Relaxed structures from a DFT study of the aqueous equilibrium [Cu(H2O)4]⁺ + C10H8N2 ⇌ [Cu(C10H8N2)(H2O)2]⁺ + 2 H2O; ligand, in any protonation state: 2,2′-bipyridine

They can include metastable forms and fragments. Learned potentials proposed many of the starting structures.

A dissolved species (10 C, 1 Cu, 10 H, 2 N and 1 O atoms, charge +1, singlet), relaxed in B3LYP-D4 in a continuum of water:
24
pbc="F F F"
Cu 1.611 -1.113 0.79
N 0.399 0.444 1.332
C 0.424 1.129 2.483
C -0.449 2.185 2.744
C -1.378 2.532 1.764
C -1.404 1.819 0.565
C -0.496 0.771 0.374
C -0.452 -0.041 -0.875
C -1.324 0.172 -1.949
C -1.215 -0.632 -3.083
C -0.24 -1.629 -3.121
C 0.593 -1.783 -2.012
N 0.487 -1.01 -0.923
H 1.169 0.819 3.22
H -0.394 2.716 3.696
H -2.081 3.353 1.927
H -2.124 2.081 -0.209
H -2.081 0.954 -1.906
H -1.888 -0.478 -3.929
H -0.12 -2.281 -3.988
H 1.37 -2.55 -1.994
O 3.141 -2.16 1.489
H 3.239 -3.064 1.148
H 3.21 -2.236 2.455

A dissolved species (10 C, 1 Cu, 12 H, 2 N and 2 O atoms, charge +1, singlet), relaxed in B3LYP-D4 in a continuum of water:
27
pbc="F F F"
Cu 0.782 1.589 -0.25
N -0.362 0.215 -1.27
C -0.787 0.295 -2.538
C -1.577 -0.69 -3.13
C -1.937 -1.799 -2.362
C -1.497 -1.883 -1.042
C -0.703 -0.855 -0.517
C -0.191 -0.87 0.882
C -0.437 -1.929 1.766
C 0.073 -1.869 3.062
C 0.819 -0.754 3.449
C 1.024 0.26 2.513
N 0.534 0.203 1.267
H -0.481 1.181 -3.1
H -1.899 -0.583 -4.167
H -2.555 -2.594 -2.785
H -1.773 -2.741 -0.431
H -1.018 -2.795 1.45
H -0.11 -2.687 3.761
H 1.236 -0.664 4.453
H 1.603 1.151 2.769
O 0.134 3.627 0.031
O 2.741 2.241 -0.85
H 0.748 4.263 -0.37
H -0.725 3.822 -0.376
H 3.452 1.743 -0.417
H 2.905 2.124 -1.8

A dissolved species (10 C, 1 Cu, 12 H, 2 N and 2 O atoms, charge +1, singlet), relaxed in B3LYP-D4 in a continuum of water:
27
pbc="F F F"
Cu 0.669 -1.634 0.059
N -0.028 -0.3 -1.359
C -0.148 -0.501 -2.678
C -0.652 0.47 -3.543
C -1.043 1.697 -3.005
C -0.919 1.907 -1.632
C -0.404 0.884 -0.825
C -0.24 1.027 0.649
C -0.565 2.205 1.334
C -0.382 2.263 2.715
C 0.12 1.145 3.383
C 0.42 0.008 2.634
N 0.246 -0.049 1.306
H 0.172 -1.476 -3.053
H -0.731 0.262 -4.611
H -1.443 2.486 -3.646
H -1.222 2.86 -1.199
H -0.955 3.071 0.801
H -0.631 3.175 3.262
H 0.278 1.146 4.462
H 0.815 -0.891 3.112
O 2.619 -2.52 -0.005
O -0.313 -3.563 0.188
H 2.969 -2.731 0.875
H 2.639 -3.362 -0.487
H -1.271 -3.488 0.321
H -0.001 -4.092 0.94

A dissolved species with 12 outer waters (10 C, 1 Cu, 36 H, 2 N and 14 O atoms, charge +1, singlet), relaxed in B3LYP-D4 in a continuum of water:
63
pbc="F F F"
Cu 0.484 0.883 -1.085
N -0.114 2.461 -2.196
C -0.361 2.447 -3.514
C -0.797 3.574 -4.209
C -0.986 4.76 -3.499
C -0.729 4.778 -2.128
C -0.288 3.608 -1.498
C 0.004 3.547 -0.04
C 0.077 4.687 0.772
C 0.359 4.535 2.129
C 0.558 3.253 2.648
C 0.47 2.168 1.776
N 0.205 2.314 0.472
H -0.202 1.497 -4.029
H -0.985 3.513 -5.282
H -1.333 5.665 -4.003
H -0.881 5.692 -1.556
H -0.072 5.681 0.352
H 0.424 5.413 2.775
H 0.774 3.091 3.705
H 0.611 1.146 2.132
O 2.619 0.36 -1.052
O -0.104 -1.064 -0.718
H 2.725 -0.065 -0.161
H 2.785 -0.353 -1.688
H -1.072 -1.246 -0.85
H 0.046 -1.246 0.246
O 2.786 -0.778 1.396
H 3.127 -0.123 2.049
H 1.873 -1.016 1.681
O -0.258 -4.745 -1.163
H 0.015 -5.65 -1.375
H 0.505 -4.158 -1.429
O 0.228 -1.595 1.923
H -0.026 -2.546 1.874
H -0.557 -1.12 2.281
O -2.661 0.999 0.273
H -2.751 0.209 -0.299
H -1.77 1.339 0.074
O -3.076 -2.756 1.551
H -2.273 -3.323 1.58
H -2.825 -1.953 2.057
O -0.665 -4.166 1.479
H -0.495 -4.449 0.544
H -0.477 -4.938 2.033
O 1.614 -2.929 -1.802
H 1.035 -2.204 -1.469
H 2.362 -2.968 -1.162
O -2.126 -0.335 2.602
H -2.35 0.169 3.398
H -2.356 0.241 1.829
O 3.72 -2.953 0.019
H 3.726 -3.733 0.593
H 3.472 -2.202 0.609
O -2.749 -1.592 -0.93
H -2.72 -2.32 -1.598
H -2.922 -2.048 -0.068
O -2.439 -3.78 -2.57
H -2.152 -3.593 -3.476
H -1.647 -4.169 -2.125
O 3.747 1.171 3.095
H 3.677 0.957 4.039
H 3.192 1.96 2.985

A dissolved species with 12 outer waters (10 C, 1 Cu, 34 H, 2 N and 13 O atoms, charge +1, singlet), relaxed in B3LYP-D4 in a continuum of water:
60
pbc="F F F"
Cu -1.007 0.505 -1.586
N -2.606 1.522 -0.667
C -2.695 1.961 0.593
C -3.831 2.61 1.08
C -4.905 2.801 0.21
C -4.811 2.342 -1.104
C -3.638 1.7 -1.517
C -3.444 1.175 -2.898
C -4.418 1.294 -3.896
C -4.16 0.779 -5.167
C -2.937 0.157 -5.414
C -2.013 0.075 -4.373
N -2.261 0.568 -3.15
H -1.828 1.787 1.234
H -3.864 2.954 2.115
H -5.814 3.305 0.549
H -5.643 2.486 -1.791
H -5.368 1.784 -3.69
H -4.912 0.865 -5.954
H -2.693 -0.259 -6.393
H -1.043 -0.403 -4.518
O 0.69 -0.01 -0.771
H 0.943 -0.948 -1.005
H 0.646 -0.013 0.229
O 0.804 -0.222 1.866
H 1.76 0.013 1.977
H 0.294 0.342 2.502
O -0.847 -3.141 -2.851
H -0.61 -3.206 -3.79
H -1.4 -2.344 -2.797
O 3.96 -1.731 -1.253
H 3.049 -2.092 -1.313
H 3.827 -0.76 -1.222
O 1.288 -2.584 -1.191
H 0.563 -2.864 -1.799
H 1.01 -2.849 -0.283
O 3.716 2.141 3.914
H 3.701 1.492 3.165
H 4.547 1.972 4.383
O 1.463 1.912 5.433
H 2.308 1.962 4.915
H 1.594 1.185 6.061
O -0.515 1.385 3.625
H 0.163 1.561 4.327
H -1.247 0.944 4.082
O 0.655 -2.902 1.481
H -0.196 -3.273 1.76
H 0.624 -1.937 1.712
O 4.664 -2.015 1.43
H 4.094 -2.723 1.813
H 4.45 -2.006 0.467
O 3.258 0.991 -0.863
H 3.433 1.793 -1.376
H 2.294 0.806 -0.953
O 3.464 0.395 1.852
H 3.481 0.747 0.934
H 3.933 -0.478 1.791
O 2.978 -3.971 2.468
H 2.098 -3.623 2.182
H 2.953 -3.955 3.437
